First-principles data

## rhombohedral O3 Sc2 (R-3c)
HSE06 hybrid DFT results
calculated direct gap E_g,dir: 6.217 eV
observed: O3 Sc2 (cubic, Ia-3): band gap = 6.0 eV

## Mo1 Se2, sheet, +1.2% in-plane uniaxial strain perpendicular to the shortest lattice vector
GGA-PBE results
calculated direct gap E_g,dir: 1.401 eV

## orthorhombic As1 Br1 Pb1 Sr1 (Pmm2), at a pressure of 1.5 GPa
PBE+D3(BJ) results
calculated direct gap E_g,dir: 1.129 eV

## tetragonal Ba2 Nb1 O6 Sc1 (P4/mmm)
HSEsol results
calculated direct gap E_g,dir: 1.940 eV

## zinc blende AlAs (F-43m)
GW (G0W0@PBE) results
calculated direct gap E_g,dir: 2.473 eV
observed: smallest direct gap = 3.03 eV (zincblende, 300 K, excitonic gap, high impurity content, photoluminescence)

## monoclinic ordered CdS0.5Se0.5 (Pm), ε_[100] = -0.5%, uniaxial
GGA-PBE results
calculated direct gap E_g,dir: 0.820 eV

## LiNbO3-type ZnGeO3 (R3c), biaxial ε_∥ = +2%, (0001) plane
GGA-PBEsol results
calculated direct gap E_g,dir: 1.434 eV

## trigonal Se1 Sn1 Te1 Zn1 (P3m1)
PBEsol+U+SOC results
calculated direct gap E_g,dir: 0.869 eV

## monoclinic ordered In0.125Al0.875N (Cm)
HSE06@PBE results
calculated direct gap E_g,dir: 4.455 eV

## Ba1 O4 Sn3, sheet
SCAN results
calculated direct gap E_g,dir: 2.161 eV

## hexagonal ordered W0.5Mo0.5S2 (P-6m2)
DFT-LDA results
calculated direct gap E_g,dir: 1.611 eV
observed: W0.5Mo0.5S2 (alloy, P63/mmc): smallest direct gap = 1.86 eV (300 K, A exciton transition energy, exciton binding not added)

## tetragonal Se3 W1 (P4/ncc), biaxial ε_∥ = -1.5%, (001) plane
HSE06@PBE results
calculated direct gap E_g,dir: 0.776 eV